an As DB [one Al, one Ga, one In back-bonded] near the Al2O3/As-terminated In0.5Ga0.5As(001) interface (1.1 Å into the In0.5Ga0.5As from interface 1, the upper As-terminated (001) face of In0.5Ga0.5As against Al2O3, total charge 0, reaction: As-H + H2O → As-OH + H2) was studied in r2SCAN+rVV10 (remark: one path at one site in one model; an end point may not be fully relaxed; may include a change elsewhere in the stack; the path dips below its end; not checked against measurements), where its ΔE = E_final − E_initial equals 1.17 eV.